Simulation summary

Q: What does DFT-PBE give for ytterbium nickel silicide (YbNi<sub>4</sub>Si) (Cmmm, #65)?
A: The total magnetic moment per atom is 0.00 μB/atom.

Task: estimate the r2SCAN+rVV10 result for PdP4S5 (P21/m).
Answer: total magnetic moment per atom 0.00 μB/atom

Task: estimate the r2SCAN+D4 result for beta-GaSe (P63/mmc).
Answer: total magnetic moment per atom 0.00 μB/atom

Q: What does DFT-HSE06 give for barium niobium copper arsenide (Ba<sub>3</sub>NbCuAs<sub>4</sub>) (P2<sub>1</sub>/m, #11)?
A: The total magnetic moment per atom is 0.00 μB/atom.

Task: estimate the r2SCAN+rVV10 result for BaAgBi (P63/mmc).
Answer: total magnetic moment per atom 0.00 μB/atom

Task: estimate the DFT-r2SCAN result for barium gold arsenide (BaAu<sub>2</sub>As<sub>2</sub>) (I4/mmm, #139).
Answer: total magnetic moment per atom 0.00 μB/atom

Task: estimate the DFT-r2SCAN result for barium rhodium iridium boride (Ba<sub>2</sub>Rh<sub>3</sub>Ir<sub>2</sub>B<sub>4</sub>) (Fmmm, #69).
Answer: total magnetic moment per atom 0.00 μB/atom

Q: What does DFT-r2SCAN give for ScFe<sub>2</sub>Ir<sub>5</sub> intermetallic (I4/mmm, #139)?
A: The total magnetic moment per atom is 0.00 μB/atom.

Task: estimate the DFT-r2SCAN result for barium copper phosphide (BaCu<sub>2</sub>P<sub>4</sub>) (Fddd, #70).
Answer: total magnetic moment per atom 0.00 μB/atom

Task: estimate the r2SCAN+rVV10 result for CuAlGe2As4 (I-4).
Answer: total magnetic moment per atom 0.00 μB/atom

Task: estimate the DFT-r2SCAN result for Ca<sub>4</sub>BN<sub>3</sub>H<sub>2</sub> (R-3m, #166).
Answer: total magnetic moment per atom 0.00 μB/atom

Task: estimate the DFT-r2SCAN result for AlB2-type AgB<sub>2</sub>.
Answer: total magnetic moment per atom 0.00 μB/atom

Task: estimate the r2SCAN+rVV10 result for sodium lithium gold oxide (Na<sub>2</sub>Li<sub>3</sub>AuO<sub>4</sub>) (C2/m, #12).
Answer: total magnetic moment per atom 0.00 μB/atom

Q: What does optB86b-vdW give for K2CaI2F2 (I4/mmm)?
A: The total magnetic moment per atom is 0.00 μB/atom.

Task: estimate the DFT-HSE06 result for AlLiSe2 (#122).
Answer: total magnetic moment per atom 0.00 μB/atom

Q: What does r2SCAN+D4 give for Br<sub>5</sub>Cl (C2, #5)?
A: The total magnetic moment per atom is 0.00 μB/atom.